DFT results

crystal, space group, case, functional, remark, result
Ba2AgPd3Zn4, C222, -, r²SCAN+SOC, -, density of states within about 0.4 eV of the Fermi level 0.409 states/eV per atom
Zr3Au2Zn4, C2/m, "(001) surface, 7.0 Å film", optB88-vdW, doubtful: it includes the strain energy of another functional's geometry, surface energy 1.6 J/m²
Hf3PTe3, P21/m, "(010) surface, 9.6 Å film", vdW-DF-cx, -, density of states within about 0.2 eV of the Fermi level 0.447 states/eV per atom
Hf2ZnN, -, "(11-20) film, about 10 Å thick (on the ordered crystal's own axes), with Mn for the outermost Zn", HSE03, doubtful: this k-mesh is coarse for a metal, work function 3.2 eV
MnCr2O8, P-3, -, r²SCAN+rVV10, doubtful, mean electron mass 2.78 electron masses
Sc2AuAg3, P4mm, -, HSEsol, -, calculated band gap 0.0 eV
Al2S2Se, I41md, -, rSCAN, -, volume 24 Å³ per atom
Sc5Ge2Te2, Cmce, "Sn_{Ge}, 1/8 substitution", DFT (PBEsol), -, density of states within about 0.4 eV of the Fermi level 0.812 states/eV per atom